Computed values

Crystal & Symmetry & Method & Volume [Å³ per atom] \\
\hline
BiPtTe & P3m1 & r2SCAN+D4 & 26 \\
Ba3Y2H12 & P4/mbm & r2SCAN meta-GGA & 15 \\
Cd2TeSe & P-4m2 & r2SCAN+rVV10 & 31 \\
RbSr3Nb8O16 & P2_1/m & r2SCAN meta-GGA & 14 \\
Li2Al2W3TeO16 & P2 & r2SCAN meta-GGA & 10 \\
VSbS3 & R-3 & r2SCAN+rVV10 & 22 \\
Ga8SbAs7 & Pmm2 & r2SCAN meta-GGA & 23 \\
MoFe17NiAs10 & P2 & r2SCAN meta-GGA & 14 \\